FePdGa2 (P4/mmm) by r2SCAN meta-GGA → reflectance (450 nm) 47 %, reflectance (550 nm) 55 %, reflectance (633 nm) 57 %, reflectance (650 nm) 56 %
Sr5Ge2Sb (I4/mcm) by r2SCAN meta-GGA → quadrupole coupling size (Sb) 62.5 MHz, highest NQR line (Sb) 18.7 MHz
ZnNi3La4 (Pmm2) by r2SCAN meta-GGA → electrons per atom (filled shells, Zn 3d) 9.9, band centre from the Fermi level (filled shells, Zn 3d) -7.34 eV
NpKCl5 (C2/c) by HSE06 hybrid DFT → theoretical least direct gap 3.36 eV
Y2MgIr2 (Immm) by r2SCAN meta-GGA → nearest neighbours (Ir–Ir) 2.63 Å, nearest neighbours (Mg–Ir) 2.69 Å, nearest neighbours (Y–Ir) 2.95 Å
AmK5O6 (C2/m) by r2SCAN meta-GGA → mean Bader charge (K) 0.83 e, mean Bader charge (Am) 2.54 e, mean Bader charge (O) -1.11 e
HgCaI4 (P2/m) by r²SCAN+rVV10 → hole density of states mass 1.8 m_e, effective density of valence states at 300 K 6.2e+19 per cm³, distance to the next valence band 0.04 eV
PtRh6V2 (C2/m) by r2SCAN meta-GGA → interband ε2 (3 eV) 22, interband ε2 (5 eV) 5.1
NiAsO3 (P1) by r²SCAN+U → electron mass (at 13° from [110]) 2.0 m_e, electron mass (at 13° from [1−10]) 4.7 m_e, electron mass (at 12° from the normal to the ab plane) 11 m_e
CaVO6P (P2_1/c) by r2SCAN meta-GGA → hole mass (at 2° from [10−1]) 2.7 m_e, hole mass (at 22° from [101]) 6.0 m_e, hole mass (along b) 9.6 m_e
VNaBr4 (P-1) by r²SCAN+U+rVV10 → electron mass (at 23° from [1−10]) 4.1 m_e, electron mass (at 10° from [11−1]) 10 m_e, electron mass (at 17° from [111]) 19 m_e
MoBeN2 (P6_3mc) by r2SCAN meta-GGA → electrons per atom (filled shells, Mo 4d) 4.3, band centre from the valence band top (filled shells, Mo 4d) -4.21 eV, electrons per atom (filled shells, N 2p) 4.1, band centre from the valence band top (filled shells, N 2p) -4.75 eV
GaPd2Y2 (Immm) by r2SCAN meta-GGA → electrons per atom (filled shells, Y 4d) 1.9, band centre from the Fermi level (filled shells, Y 4d) -2.37 eV, electrons per atom (filled shells, Pd 4d) 9.2, band centre from the Fermi level (filled shells, Pd 4d) -3.63 eV, electrons per atom (filled shells, Ga 4s) 1.2, band centre from the Fermi level (filled shells, Ga 4s) -6.68 eV
C15H8FNO2 (P-1) by r²SCAN+rVV10 → mean Bader basin volume (C) 9.8 Å³, mean Bader basin volume (H) 6.1 Å³, mean Bader basin volume (O) 15.2 Å³, mean Bader basin volume (N) 12.9 Å³, mean Bader basin volume (F) 16.8 Å³
Zn4AgPd5 (P4/mmm) by r2SCAN meta-GGA → bulk modulus 155 GPa
BaPdP2 (Amm2) by r²SCAN+rVV10 → reflectance (450 nm) 30 %, reflectance (550 nm) 35 %, reflectance (633 nm) 30 %, reflectance (650 nm) 28 %
Ag2ZnGa (Fm-3m) by r2SCAN meta-GGA → permittivity at 633 nm (ε1) -19, permittivity at 633 nm (ε2) 27
Cr2AlS4 (Fd-3m) by r2SCAN meta-GGA → mean Bader charge (Al) 2.31 e, mean Bader charge (Cr) 1.36 e, mean Bader charge (S) -1.26 e
(C6H8N2)(C6I2F4) (P-1) by r²SCAN+rVV10 → shear modulus 6.3 GPa, Young's modulus 16.4 GPa, Poisson ratio 0.31, density 2.49 g/cm³, hydrostatic bulk modulus 12.3 GPa, universal anisotropy index 7.0
V2NiTe4 (C2/m) by r2SCAN meta-GGA → largest spin moment within a sphere 2.07 μB
C5H4Cl2N2O (Pna2_1) by r²SCAN+rVV10 → field gradient Vzz (O) -19.8 ×10²¹ V/m², field gradient's asymmetry (O) 0.89, quadrupole coupling size (O) 12.3 MHz, highest NQR line (O) 3.30 MHz
Ni5Ba6O15 (R32) by r²SCAN+U shifted to the HSE06 gap → theoretical onset above band gap 0.11 eV, onset of direct absorption at 10 per μm 3.36 eV, direct absorption at 589 nm 0.00 per μm, efficiency of an ideal solar cell 0.5 μm thick by direct absorption 10.1 %
Cu2NiF6 (C2/c) by r²SCAN+U → net moment 0.0 μB per atom
RbSiHSe3 (C2/m) by HSE06 hybrid DFT → theoretical band gap 2.7 eV
SnPd2Sr2 (C2/c) by r2SCAN meta-GGA → electrons per atom (filled shells, Pd 4d) 9.5, band centre from the Fermi level (filled shells, Pd 4d) -2.94 eV, electrons per atom (filled shells, Sn 5s) 1.6, band centre from the Fermi level (filled shells, Sn 5s) -7.43 eV, electrons per atom (filled shells, Sn 5p) 3.4, band centre from the Fermi level (filled shells, Sn 5p) -2.40 eV
VCeOTe2 (C2/m) by r2SCAN meta-GGA → field gradient Vzz (O) 1.87 ×10²¹ V/m², field gradient's asymmetry (O) 0.09, quadrupole coupling size (O) 1.16 MHz, highest NQR line (O) 0.347 MHz
VTlTeO6 (P312) by HSE06 hybrid DFT → theoretical band gap 1.3 eV
ZnRuBaH6 (P312) by r2SCAN meta-GGA → electron density of states mass 2.0 m_e, effective density of conduction states at 300 K 7.1e+19 per cm³, distance to the next conduction band 2.92 eV, hole mass 4.7 m_e, hole density of states mass 14 m_e, effective density of valence states at 300 K 1.3e+21 per cm³
Ta6WRu3 (P21/m) by r2SCAN meta-GGA → field gradient Vzz (W) 19.3 ×10²¹ V/m², field gradient's asymmetry (W) 0.15
C10H2N4O8Pb3 (C2/c) by r²SCAN+rVV10 → elastic constant (C11) 25.2 GPa, elastic constant (C12) 15.7 GPa, elastic constant (C13) 23.6 GPa, elastic constant (C22) 29.5 GPa, elastic constant (C23) 17.6 GPa, elastic constant (C33) 74.0 GPa
C4H11N2O6P (P2_1) by r2SCAN meta-GGA → r2SCAN gap without the coupling 5.38 eV
In2AuIrMg2Li2 (P-4m2) by r2SCAN meta-GGA → states at the Fermi level 0.35 per eV per atom